First-principles data

- diffusion of Zr along the (11$\bar{2}$2)[1$\bar{1}$00] symmetric tilt GB in hcp Ru: DFT-r2SCAN (remark: this method missed its lab check) activation energy for migration of the Zr–vacancy pair on Ru sites along [1$\bar{1}$00] 2.77 eV, activation energy for migration of the Zr–vacancy pair on Ru sites along [11$\bar{2}$$\bar{3}$] 2.25 eV